DFT results

LDA run on RuCuGa4 intermetallic (Pmmm), Mo_Ru center, 1 of 4 replaced finished: a-axis length = 3.206 Å, lattice parameter b = 4.324 Å, c-axis lattice parameter = 6.572 Å, average bond length at the dopant site (8 nearest neighbors) = 2.572 Å, relative change in volume per atom = 1.725 %
PBEsol run on LaCuOS (P4/nmm), Cl substituting for S, 1 in 8 finished: a-axis length = 3.988 Å, c-axis lattice parameter = 8.487 Å, average bond length at the dopant site (4 nearest neighbors) = 3.184 Å, relative change in volume per atom = 3.960 %
PBE run on Sn2SiGeO8 (Immm) finished: a-axis length = 6.068 Å, lattice parameter b = 6.433 Å, c-axis lattice parameter = 6.566 Å
PBE run on RuCoSi2 (ruthenium cobalt silicide) (P21) finished: a-axis length = 4.607 Å, lattice parameter b = 4.611 Å, c-axis lattice parameter = 4.611 Å, D_calc = 7.329 g/cm3, ⟨dNN⟩ = 2.342 Å, β (conventional cell) = 90.32 deg
r2SCAN run on anti-CdI2-type Ag2O finished: a-axis length = 3.178 Å, c-axis lattice parameter = 4.883 Å, D_calc = 9.011 g/cm3, ⟨dNN⟩ = 2.314 Å, shortest interatomic contact = 2.314 Å [experiment: a = 3.072, c = 4.941 Å (CdI2 type (C6), high-pressure phase); Ag2O (cubic, Pn-3m): density = 7.143 g/cm³ (289.8 K)]
PBEsol run on CsRbS3 (cesium rubidium sulfide) (Cmc21) finished: a-axis length = 7.635 Å, lattice parameter b = 10.40 Å, c-axis lattice parameter = 7.800 Å, D_calc = 3.373 g/cm3, ⟨dNN⟩ = 2.579 Å, mean interatomic distance between rubidium and its 9 nearest neighbouring atoms = 3.482 Å
r2SCAN+D3(BJ) run on W2Se3Te (C2/m) finished: a-axis length = 27.48 Å, lattice parameter b = 3.357 Å, c-axis lattice parameter = 5.805 Å, D_calc = 9.262 g/cm3, ⟨dNN⟩ = 2.562 Å, β (conventional cell) = 101.4 deg
LDA run on ordered Ge0.5Si2.5N4 (I-4) finished: a-axis length = 6.455 Å, c-axis lattice parameter = 6.501 Å
PBEsol run on TiNbCN (P4/mmm), W_Nb center, 1 of 8 replaced finished: a-axis length = 3.072 Å, c-axis lattice parameter = 4.312 Å, average bond length at the dopant site (6 nearest neighbors) = 2.149 Å, relative change in volume per atom = -0.544 %
PBEsol run on γ-MoC (P-6m2) finished: a-axis length = 2.892 Å, c-axis lattice parameter = 2.807 Å [experiment: a = 2.903, c = 2.82 Å (B_h)]
PBEsol run on BaPbH6 (barium lead hydride) (R-3m) finished: a-axis length = 7.239 Å, c-axis lattice parameter = 6.961 Å, D_calc = 5.528 g/cm3, ⟨dNN⟩ = 2.044 Å, shortest interatomic contact = 1.956 Å
PBE run on ordered PbS0.5Se0.5 (R-3m) finished: a-axis length = 4.318 Å, c-axis lattice parameter = 21.16 Å
PBE+D3(BJ) run on Ga4TeSeS2 (P3m1), Bi substituting for Te, 1 in 4 finished: a-axis length = 3.749 Å, c-axis lattice parameter = 15.97 Å, average bond length at the dopant site (3 nearest neighbors) = 2.724 Å, relative change in volume per atom = -0.280 %
r2SCAN run on YScInN3 (I4mm) finished: a-axis length = 3.333 Å, c-axis lattice parameter = 14.06 Å, D_calc = 6.178 g/cm3, ⟨dNN⟩ = 2.275 Å, shortest interatomic contact = 2.253 Å
PBEsol run on Y3AlO6 (yttrium aluminum oxide) (R3) finished: a-axis length = 5.520 Å, c-axis lattice parameter = 14.17 Å
PBEsol run on half-Heusler NbCoSb finished: a-axis length = 5.899 Å [experiment: a = 5.897 Å (half-Heusler, JCPDS reference card, X-ray diffraction)]
PBEsol run on InBr, sheet finished: a-axis length = 4.479 Å, ⟨dNN⟩ = 2.960 Å, vertical distance between the top and bottom atoms = 3.493 Å, mean interatomic distance between bromine and its 5 nearest neighbouring atoms = 3.162 Å
PBEsol run on GeSi2N4 (Cc) finished: a-axis length = 6.538 Å, lattice parameter b = 9.332 Å, c-axis lattice parameter = 5.686 Å
PBE run on FePtNi6 intermetallic (P4/mmm), Ag_Pt center, 1 of 4 replaced finished: a-axis length = 3.612 Å, c-axis lattice parameter = 7.182 Å, average bond length at the dopant site (12 nearest neighbors) = 2.611 Å, relative change in volume per atom = 0.341 %
PBEsol run on CuPt-ordered Ga2AsSb (R3m) finished: a-axis length = 4.169 Å, c-axis lattice parameter = 20.45 Å
r2SCAN run on KBr (Pm-3m) finished: a-axis length = 3.975 Å
PBEsol run on La3YO6 (lanthanum yttrium oxide) (Cm), N_O center (site 5 of 6), 16.7% N-doped finished: a-axis length = 13.64 Å, lattice parameter b = 3.880 Å, c-axis lattice parameter = 6.643 Å, average bond length at the dopant site (4 nearest neighbors) = 2.347 Å, relative change in volume per atom = 1.028 %
PBEsol run on Ga2InPAs2 (I-4m2) finished: a-axis length = 4.039 Å, c-axis lattice parameter = 17.28 Å, D_calc = 5.126 g/cm3, ⟨dNN⟩ = 2.451 Å, shortest interatomic contact = 2.403 Å
PBE run on MgCd3Zn2S6 (P3m1) finished: a-axis length = 4.044 Å, c-axis lattice parameter = 19.96 Å